Calculated properties

1. bare rutile GeO2(110), etch step CH3Cl(g) → CH3 (on 1 O) + Cl (on 1 Ge) (CH3Cl breaking its C-Cl bond), 1.07 nm² cell: r²SCAN+rVV10 (remark: sensitive to the slab's thickness) Cl-C distance at the transition state (a bond that the reaction breaks) 2.57 Å, lower bound on the transition state's imaginary frequency 477 cm-1